Simulation summary

## FePtSb6 in C2/m, point defect Ir_Pt, 1 in 4
SCAN results
remark: doubtful: the moment doesn't fit the electron count, so bands are partly filled on this k-mesh
total magnetic moment per cell: 0.750 μ_B
maximum atom-resolved spin moment: 1.092 μ_B

## Cs3CdCl5 in I4/mcm, point defect v_Cs[0] (8-fold site), 36-atom cell
r2SCAN+D4 results
total magnetic moment per cell: 1 μ_B
maximum atom-resolved spin moment: 0.301 μ_B

## wurtzite carborundum, point defect Se_C, 1 in 36
DFT (PBEsol) results
remark: doubtful: the moment doesn't fit the electron count, so bands are partly filled on this k-mesh
total magnetic moment per cell: 0.553 μ_B
maximum atom-resolved spin moment: 0.015 μ_B

## A-type yttrium(III) oxide, point defect W_Y, 1 in 18
r2SCAN+rVV10 results
total magnetic moment per cell: 3 μ_B
maximum atom-resolved spin moment: 1.509 μ_B

## InGaBP3 in Cm, neutral H interstitial, 36-atom cell
DFT (PBEsol) results
remark: doubtful: the moment doesn't fit the electron count, so bands are partly filled on this k-mesh
total magnetic moment per cell: 0.678 μ_B
maximum atom-resolved spin moment: 0.167 μ_B

## Al2B4PAs5 in Cm, neutral Al vacancy (next to 2 As and 2 P), 36-atom cell
DD-RSH-CAM results
remark: doubtful
total magnetic moment per cell: 0.000 μ_B
maximum atom-resolved spin moment: 0.000 μ_B

## Sn2HfSiO6 in R3, point defect Sn_i[0], 40-atom cell
DD-r2SCANH results
remark: doubtful
total magnetic moment per cell: 2 μ_B

## ordered Hf0.8Zr0.2S1.8Se0.2 in P3m1, point defect Hf_i[0], 60-atom cell
r2SCAN+D3(BJ) results
remark: doubtful: the moment doesn't fit the electron count, so bands are partly filled on this k-mesh
total magnetic moment per cell: 0.503 μ_B
maximum atom-resolved spin moment: 0.040 μ_B

## La2Zr2O7 (lanthanum zirconium oxide) in Fd-3m, point defect Mn_Zr, 1 in 8
r2SCAN+rVV10 results
total magnetic moment per cell: 3 μ_B
maximum atom-resolved spin moment: 2.735 μ_B

## GaAlAs2 in P3m1, neutral As vacancy (site 2 of 6), 36-atom cell
DFT (PBEsol) results
remark: doubtful
total magnetic moment per cell: 0.249 μ_B
maximum atom-resolved spin moment: 0.022 μ_B

## Ba2MgSeO6 in Fm-3m, neutral Mg vacancy, 40-atom cell
r2SCAN+D3(BJ) results
remark: doubtful: the moment doesn't fit the electron count, so bands are partly filled on this k-mesh
total magnetic moment per cell: 1.55 μ_B
maximum atom-resolved spin moment: 0.100 μ_B

## ordered Mg1.5Cd0.5SnO4 in C2/m, point defect In_Sn, 1 in 4
DFT (PBEsol) results
total magnetic moment per cell: 0.957 μ_B
maximum atom-resolved spin moment: 0.176 μ_B

## α-quartz germanium oxide in P3121, point defect Cd_Ge, 11.1% Cd
DFT (r2SCAN) results
total magnetic moment per cell: 2 μ_B
maximum atom-resolved spin moment: 0.716 μ_B

## LaGe2TaO8 in I-4, point defect Ba_La, 1 in 4
hybrid DFT (HSE06) results
total magnetic moment per cell: 1 μ_B
maximum atom-resolved spin moment: 0.233 μ_B

## ordered Ba0.75Ca0.25Se in Cmmm, point defect As_Se (next to 5 Ba and 1 Ca), 1 in 16
r2SCAN+rVV10 results
total magnetic moment per cell: 1 μ_B
maximum atom-resolved spin moment: 0.611 μ_B

## coloradoite (mercury(II) telluride), point defect Fe_Hg, 1 in 16
N12 results
remark: doubtful: the moment doesn't fit the electron count, so bands are partly filled on this k-mesh
total magnetic moment per cell: 3.743 μ_B
maximum atom-resolved spin moment: 2.822 μ_B

## HfMnO4 in P2/c, point defect N_O (next to 2 Hf and 1 Mn), 1 in 16
r2SCAN+rVV10 results
remark: not the ground state
total magnetic moment per cell: 11 μ_B
maximum atom-resolved spin moment: 2.576 μ_B

## NaTaOCl4, neutral Ta vacancy in a sheet, 28-atom cell
DFT (PBEsol) results
total magnetic moment per cell: 1 μ_B
maximum atom-resolved spin moment: 0.136 μ_B

## LiLa2FeO6 in R-3, point defect Lu_La, 25% Lu
DFT (PBEsol) results
remark: not the ground state
total magnetic moment per cell: 6 μ_B
maximum atom-resolved spin moment: 2.231 μ_B

## Cu2FeGeSe4 in Fmm2, Al substituting for Ge, 1 in 4
hybrid DFT (HSE06) results
total magnetic moment per cell: 0.016 μ_B
maximum atom-resolved spin moment: 3.427 μ_B

## CaPbTi2O6 in P4mm, point defect Ca_Ti[0] (site 2 of 2), 40-atom cell
r2SCAN+rVV10 results
remark: doubtful
total magnetic moment per cell: 0.386 μ_B
maximum atom-resolved spin moment: 0.070 μ_B

## Cu3N (cuprous nitride) in Pm-3m, point defect Mo_Cu, 1 in 24
WC results
remark: doubtful: the moment doesn't fit the electron count, so bands are partly filled on this k-mesh
total magnetic moment per cell: 1.242 μ_B
maximum atom-resolved spin moment: 0.851 μ_B

## Be3Zn3SeTe5 in P3m1, point defect I_Te (site 5 of 5), 1 in 15
DD-r2SCANH results
remark: doubtful
total magnetic moment per cell: 0.500 μ_B
maximum atom-resolved spin moment: 0.032 μ_B

## SnS2 (stannic sulfide), point defect Sb_S in a sheet, 1 in 24
DFT (PBEsol) results
total magnetic moment per cell: 1 μ_B
maximum atom-resolved spin moment: 0.183 μ_B

## La3Mn2Sb3O14 in R-3m, point defect Bi_Mn (8-fold site), 1 in 4
DFT (PBEsol) results
remark: doubtful: the moment doesn't fit the electron count, so bands are partly filled on this k-mesh
total magnetic moment per cell: 14.91 μ_B
maximum atom-resolved spin moment: 4.207 μ_B

## Ba2LaTaO6 in C2/m, point defect Hf_La, 1 in 4
DFT (r2SCAN) results
remark: doubtful: the moment doesn't fit the electron count, so bands are partly filled on this k-mesh
total magnetic moment per cell: 0.622 μ_B
maximum atom-resolved spin moment: 0.087 μ_B

## Ba3SiO5 (tribarium silicate) in P-43m, point defect Bi_Si, 1 in 4
DFT (LDA) results
total magnetic moment per cell: 0.999 μ_B
maximum atom-resolved spin moment: 0.158 μ_B

## Sr2CuF6 in Cmce, neutral F vacancy (3-fold site), 36-atom cell
DFT (PBEsol) results
total magnetic moment per cell: 3 μ_B
maximum atom-resolved spin moment: 0.668 μ_B

## ordered Mg0.25Zn0.75Se in P-43m, point defect v_Zn[0], 32-atom cell
DFT (r2SCAN) results
remark: doubtful: the moment doesn't fit the electron count, so bands are partly filled on this k-mesh
total magnetic moment per cell: 0.890 μ_B
maximum atom-resolved spin moment: 0.117 μ_B

## ordered Cd0.5Zn0.5S in Cm, point defect v_Cd[0] (site 2 of 2), 32-atom cell
DFT (r2SCAN) results
remark: doubtful: the moment doesn't fit the electron count, so bands are partly filled on this k-mesh
total magnetic moment per cell: 1.749 μ_B
maximum atom-resolved spin moment: 0.246 μ_B

## Cs2SeF2Cl4 in I4/mmm, point defect Cl_i[0], 36-atom cell
r2SCAN50 results
total magnetic moment per cell: 1 μ_B
maximum atom-resolved spin moment: 0.099 μ_B

## cassiterite (tin(IV) oxide), point defect Ru_Sn, 1 in 8
DFT (r2SCAN) results
total magnetic moment per cell: 2 μ_B